- Al₂O₃/In-terminated InP(001), O atom (bonded to 2 Al at 1.72 to 1.81 Å with an angle of 137°; 2.7 Å into the amorphous Al2O3 from the interface) in a stack: HSE06 ΔSCF (remark: atoms' shifts narrowly missed their lab check; one small model of the interface) core-level shift (CLS) of O 1s from its mean binding energy at interior sites of the amorphous Al₂O₃ -1.46 eV
- amorphous Ga₂O₃, O atom (neighbours Ga at 1.76 Å (which has 4 O), Ga at 1.84 Å (4 O), Ga at 2.31 Å (5 O); 2.77 Å from the defect) at an O vacancy (charge +2; the missing O was bonded to 3 Ga; nearest metals Ga at 2.1 Å, Ga at 2.4 Å, Ga at 3.0 Å, Ga at 3.2 Å and Ga at 3.5 Å): LAK ΔSCF on r2SCAN geometries (remark: not checked against measurements; a learned potential made the glass; the structure isn't a minimum in HSE06; includes a lasting rearrangement of the glass; without the cell's charged background, about 0.2 eV higher per unit of positive charge) O 1s core-level binding energy shift relative to the O average in the defect-free film 0.03 eV
- a-HfO₂/a-InGa₃Zn₂O₈ stack, O atom (bonded to 2 Ga at 1.84 to 1.91 Å and 1 In at 2.16 Å; 3.1 Å into the amorphous InGa3Zn2O8 from the interface) in a stack: HSE06 ΔSCF (remark: atoms' shifts narrowly missed their lab check; one small model of the interface) core-level shift (CLS) of O 1s from its mean binding energy at interior sites of the amorphous InGa₃Zn₂O₈ -0.81 eV
- amorphous In-Ga-Zn oxide (In:Ga:Zn = 1:3:6), O atom (neighbours Ga at 1.84 Å (which has 4 O), Ga at 1.87 Å (5 O), Zn at 1.92 Å (4 O)), defect-free, quenched sample 4: HSE06 ΔSCF on r2SCAN geometries (remark: not checked against measurements; a learned potential made the glass) O 1s core-level binding energy shift relative to the O average in the defect-free film 0.31 eV